[DFT (r2SCAN)] coincidence interface of Si-terminated CoSi2(111) with N-terminated wurtzite AlN(000-1), surface cell ratio 9:13, misorientation 13.9°, ε1 = 0.7% and ε2 = 0.7% in AlN (remark: an idealized interface): d_min(Co-Al) across the interface = 2.85 angstrom, d_min(Co-N) across the interface = 2.10 angstrom, d_min(Si-Al) across the interface = 2.71 angstrom, d_min(Si-N) across the interface = 1.81 angstrom